Calculated properties

1. Ti(10-11)/monolayer HfS2 contact: r2SCAN+rVV10 with HSE06 band edges (remark: the sheet didn't stay whole; this method failed a lab check: a barrier's change between two contacts, against spectra) E_c − E_F at the interface 0.515 eV, E_F − E_v at the interface 1.538 eV
2. Ta5Si3 deposited on Si(111), with interfacial O: r2SCAN with HSE06 band edges (remark: this method failed its lab check) E_c − E_F at the interface 0.63 eV, E_F − E_v at the interface 0.48 eV
3. NiSi2(110)/AlSb(110) contact: r2SCAN+rVV10 with HSE06 band edges (remark: this method failed a lab check: a barrier's change between two metals on one substrate) E_c − E_F at the interface 1.00 eV, E_F − E_v at the interface 0.56 eV
4. hexagonal YSi2(10-10)/TiO2(100) [P4_2/mnm] contact: r2SCAN+rVV10 with HSE06 band edges (remark: this method failed a lab check: a barrier's change between two metals on one substrate) E_c − E_F at the interface 0.48 eV, E_F − E_v at the interface 2.90 eV
5. Zr5Si3 on Si(110), with segregated Sr: r2SCAN with HSE06 band edges (remark: this method failed its lab check) E_c − E_F at the interface 0.41 eV, E_F − E_v at the interface 0.71 eV
6. Ta2Te3(20-1)/BeTe(110) contact: r2SCAN+rVV10 with HSE06 band edges (remark: this method failed a lab check: a barrier's change between two metals on one substrate) E_c − E_F at the interface 1.63 eV, E_F − E_v at the interface 0.76 eV
7. brookite-type TiO2(110)/In(101) interface: r2SCAN+rVV10 with HSE06 band edges E_c − E_F at the interface 0.34 eV
8. MgY deposited on ZnO(0001): r2SCAN with HSE06 band edges (remark: this method failed its lab check) E_c − E_F at the interface -0.09 eV, E_F − E_v at the interface 2.59 eV
9. LaZn deposited on GaN(0001): r2SCAN with HSE06 band edges (remark: this method failed its lab check) E_c − E_F at the interface 0.87 eV, E_F − E_v at the interface 2.28 eV
10. TiRh3 deposited on β-Ga2O3(100): r2SCAN with HSE06 band edges (remark: this method failed its lab check) E_c − E_F at the interface 0.39 eV, E_F − E_v at the interface 3.80 eV
11. Lu3Si5 deposited on AlGaAs2(001): r2SCAN with HSE06 band edges (remark: this method failed a lab check: a barrier's change between two contacts on one III–V crystal; this method failed a lab check: a barrier's change between two nitrides or other such compounds on Si or Ge) E_c − E_F at the interface 0.39 eV, E_F − E_v at the interface 1.35 eV
12. ScSn2 deposited on β-Ga2O3(100): r2SCAN with HSE06 band edges (remark: this method failed its lab check) E_c − E_F at the interface -0.01 eV, E_F − E_v at the interface 4.19 eV
13. CoGa3 deposited on diamond(110): r2SCAN with HSE06 band edges (remark: this method failed its lab check) E_c − E_F at the interface 4.19 eV, E_F − E_v at the interface 1.11 eV
14. Co(0001) on Sc2Si2O7(111) (thortveitite structure): r2SCAN+rVV10 with HSE06 band edges E_c − E_F at the interface 2.48 eV
15. FePt(100)/CdCN2(01-12) contact: r2SCAN+rVV10 with HSE06 band edges (remark: this method failed a lab check: a barrier's change between two metals on one substrate) E_c − E_F at the interface 1.79 eV, E_F − E_v at the interface 1.81 eV
16. Dy(10-11)/Sr2Sn(101) contact: r2SCAN+rVV10 with HSE06 band edges (remark: this method failed a lab check: a barrier's change between two metals on one substrate; 4f levels left out) E_c − E_F at the interface 0.03 eV, E_F − E_v at the interface 0.50 eV